Computed values

We ran r2SCAN+rVV10 on Sr2Bi3 (Immm) and found that its energy of formation is -0.85 eV per atom. When Bi2(SO4)3 (C2/c) is calculated with DFT-r2SCAN, the distance to the next valence band is 0.00 eV.